DFT results

According to DFT (r2SCAN), Ca2LaSbO6 [P21/c] has a Sb 5p electron count per atom (filled states) of 1.1, a mean energy of the filled antimony 5p states measured from the valence band edge of -3.94 eV, an O 2p electron count per atom (filled states) of 5.1 and a mean energy of the filled oxygen 2p states measured from the valence band edge of -1.70 eV. According to DFT (r2SCAN), La3RhAl3Ge2 [P-62m] has an Al 3p electron count per atom (filled states) of 2.0, a DOS-weighted average of E − E_F over occupied Al 3p states of -2.93 eV, a Ge 4s electron count per atom (filled states) of 1.3, a DOS-weighted average of E − E_F over occupied Ge 4s states of -8.44 eV, a Ge 4p electron count per atom (filled states) of 2.8 and a DOS-weighted average of E − E_F over occupied Ge 4p states of -2.28 eV. At the DFT (r2SCAN) level, Sr2MgRh4As3 [P-4m2] shows a Rh 4d electron count per atom (filled states) of 8.6, a DOS-weighted average of E − E_F over occupied Rh 4d states of -2.55 eV, an As 4s electron count per atom (filled states) of 1.6, a DOS-weighted average of E − E_F over occupied As 4s states of -11.82 eV, an As 4p electron count per atom (filled states) of 3.8 and a DOS-weighted average of E − E_F over occupied As 4p states of -4.11 eV. At the DFT (r2SCAN) level, Y5AuIn4 [P4/mmm] shows an In 5p electron count per atom (filled states) of 2.3 and a DOS-weighted average of E − E_F over occupied In 5p states of -2.16 eV. According to DFT (r2SCAN), Ca2AgAu3Ge4 [P-4m2] has a Ge 4p electron count per atom (filled states) of 3.2 and a DOS-weighted average of E − E_F over occupied Ge 4p states of -3.23 eV. At the DFT (r2SCAN) level, LiAcP4O12 [C2/c] shows an Ac 6d electron count per atom (filled states) of 1.0, a mean energy of the filled actinium 6d states measured from the valence band edge of -3.04 eV, an Ac 5f electron count per atom (filled states) of 0.4, a mean energy of the filled actinium 5f states measured from the valence band edge of -2.14 eV, a P 3p electron count per atom (filled states) of 1.1 and a mean energy of the filled phosphorus 3p states measured from the valence band edge of -5.29 eV. According to r2SCAN+rVV10, C4H4CoN2O6V2 [C2/c] has an O 2p electron count per atom (filled states) of 4.8, a mean energy of the filled oxygen 2p states measured from the valence band edge of -3.94 eV, a N 2p electron count per atom (filled states) of 3.2, a mean energy of the filled nitrogen 2p states measured from the valence band edge of -5.17 eV, a H 1s electron count per atom (filled states) of 0.6 and a mean energy of the filled hydrogen 1s states measured from the valence band edge of -6.90 eV. At the r2SCAN+rVV10 level, C32H16CuF12N8Sb2 [P-1] shows a F 2p electron count per atom (filled states) of 5.6 and a DOS-weighted average of E − E_F over occupied F 2p states of -4.65 eV. At the r2SCAN+rVV10 level, BaMgCdBi2 [P3m1] shows a Bi 6p electron count per atom (filled states) of 4.8 and a mean energy of the filled bismuth 6p states measured from the valence band edge of -2.01 eV. According to DFT (r2SCAN), HfZrP2 [P-3m1] has a Hf 5d electron count per atom (filled states) of 3.1, a Zr 4d electron count per atom (filled states) of 3.1, a DOS-weighted average of E − E_F over occupied Zr 4d states of -3.29 eV, a P 3p electron count per atom (filled states) of 3.8 and a DOS-weighted average of E − E_F over occupied P 3p states of -4.04 eV. At the DFT (r2SCAN) level, CaCuZnSn2 [I-4m2] shows a Sn 5p electron count per atom (filled states) of 3.7 and a DOS-weighted average of E − E_F over occupied Sn 5p states of -2.97 eV. According to DFT (r2SCAN), Pd2AuBi2 [P4/mbm] has a Bi 6p electron count per atom (filled states) of 3.1 and a DOS-weighted average of E − E_F over occupied Bi 6p states of -3.59 eV.